## Cu2 Pb1 S4 Si1 (Pmn2_1)
r2SCAN+rVV10 results
net magnetization: 0.00 μB per atom

## BN: monolayer hexagonal BN with 3 C and 1 O added, and 3 B removed, structure 1e024d
PBEsol results
energy referenced to the starting point: -2.83 eV

## Cu6GaAl (Pmm2)
r²SCAN results
density: 8.21 g/cm3
E_hull (compound itself excluded from the hull): 2 meV atom⁻¹
E_coh: 3.88 eV atom⁻¹
DOS at the Fermi level: 0.30 per eV per atom

## SiGeO4 (ATO framework) with 10 CF2 linkages
r2SCAN-D4 results
bulk modulus B: 44.7 GPa
density: 2.78 g/cm3